DFT results

At the r²SCAN level, orthorhombic BeSiN2 (space group Pna21) shows a maximum phonon frequency of 1105 1/cm, a maximum ω_LO(Γ) of 1105 1/cm, a DOS-weighted average phonon frequency ω_av of 632 1/cm, a θ_D (from mean phonon frequency) of 1212 K, a largest phonon band gap of 0 1/cm and a zero-point energy of 117.5 meV per atom.
According to r²SCAN, Ti₄GeC₃ MAX phase (remark: without LO-TO splitting) has an ω_max(Γ) of 701 1/cm.
At the r2SCAN+rVV10 and r2SCAN level, CrO3 (space group Ama2) shows a wavenumber of the most intense infrared band of 690 1/cm, an infrared intensity I_IR of the strongest IR-active phonon of 2594 km/mol, a summed IR intensity ΣI_IR of 3729 km/mol and a max. polar LO freq. of 1106 1/cm.
According to r²SCAN, SrTiTeO6 (space group P-31c) (at 300 K) has an a-axis lattice thermal conductivity of 6.8 W/m·K, a b-axis lattice thermal conductivity of 6.8 W/m·K and a lattice thermal conductivity along [001] of 3.9 W/m·K.
According to r2SCAN+U and PBEsol+U, Ba3TiMo2O9 (space group C2) has a static relative permittivity of 37.2.
At the r²SCAN level, tetragonal MgAs₂O₄ (space group #135) shows a high-frequency dielectric constant of 3.60, a lattice contribution to the permittivity ε_latt of 4.43, a refractive index of 1.90, a Δn of 0.184, a sub-bandgap reflectance of 0.096 and an α_el of 10.9 Å³ per formula unit.
According to r2SCAN+rVV10, cubic Ba₄SiP₄ (space group #218) (at 300 kelvin) has a median mean free path Λ of thermal energy carriers of 98 nm, a median speed of heat-carrying phonons of 2.1 km/s and a median phonon lifetime (heat-carrying modes) of 42 ps.
At the r²SCAN level, monoclinic LiAlB₂O₅ (space group #15) shows a static relative permittivity of 4.7.
According to r2SCAN with spin–orbit coupling, Cu3PS4 (space group I-42m) (remark: The undoped crystal's own electrons and holes change the coefficient by 10 μV/K or more up to 10¹⁸ per cm³ at 900 K, and the second set's often at heavier doping and lower temperature too. Those values hang on the gap, and on giving electrons and holes the same relaxation time. r2SCAN usually makes a gap too narrow. HSE06 gives these bands a gap of 2.11 eV) has an undoped electrical conductivity over relaxation time along the a axis at 600 K of 7.7e-05 ×10¹⁸ per Ω m s, an undoped electrical conductivity over relaxation time along the a axis at 900 K of 0.0091 ×10¹⁸ per Ω m s, a σ_cc/τ at zero doping and T = 600 K of 4.2e-05 ×10¹⁸ per Ω m s and a σ_cc/τ at zero doping and T = 900 K of 0.0043 ×10¹⁸ per Ω m s.
According to r2SCAN+rVV10, monoclinic EuPSe₃ (space group #14) has a Eu RMS displacement per axis at 0 K of 0.041 angstrom, a P RMS displacement per axis at 0 K of 0.047 angstrom and a Se RMS displacement per axis at 0 K of 0.046 angstrom.
According to r²SCAN, La2SnS5 (space group Pbam) (at 600 K) has a median mean free path Λ of thermal energy carriers of 6.0 nm, a median speed of heat-carrying phonons of 2.3 km/s and a median phonon lifetime (heat-carrying modes) of 2.3 ps.
At the r2SCAN+rVV10 level, Ba4SeS3 (space group Cmmm) (at 600 K) shows a phonon thermal conductivity of 2.5 W/m·K, a lattice thermal conductivity without isotope scattering of 2.5 W/m·K, a κ_ph with boundary scattering for 100 nm grains of 1.7 W/m·K, a phonon thermal diffusivity of 2.1 mm²/s, a heat capacity at constant volume (C_v) of 1.23 MJ/(m³ K) and a C_v-weighted anharmonic phonon linewidth as % of frequency of 5.3.
At the r2SCAN+U level, SrCaCoF7 (space group Pnma) shows a Sr RMS displacement per axis at 0 K of 0.043 angstrom, a Ca RMS displacement per axis at 0 K of 0.048 angstrom, a Co RMS displacement per axis at 0 K of 0.040 angstrom and a F RMS displacement per axis at 0 K of 0.069 angstrom.
According to HSE06 with spin–orbit coupling, electron carriers in tetragonal CdBeTe₂ (space group #122) has a thermopower at 900 K for a doping level of 1e+18 cm⁻³ of -670 μV/K, a thermopower at 900 K for a doping level of 1e+19 cm⁻³ of -472 μV/K, a thermopower at 900 K for a doping level of 1e+20 cm⁻³ of -284 μV/K and a thermopower at 900 K for a doping level of 1e+21 cm⁻³ of -132 μV/K.
According to r²SCAN, triclinic BaCu₂SiSeS₃ (space group #1) (remark: signs depend on the cell's orientation) has a piezoelectric charge coefficient d11 of 3.4 pC/N, a piezoelectric charge coefficient d12 of -0.5 pC/N, a piezoelectric charge coefficient d13 of -0.6 pC/N, a piezoelectric charge coefficient d14 of 1.5 pC/N, a piezoelectric charge coefficient d15 of 22.1 pC/N and a piezoelectric charge coefficient d16 of -6.3 pC/N.
According to r2SCAN+rVV10, olivine-type Ca₂GeS₄ (at 300 kelvin) has a 50% thermal conductivity accumulation frequency of 46 1/cm and a 90% thermal conductivity accumulation frequency of 122 1/cm.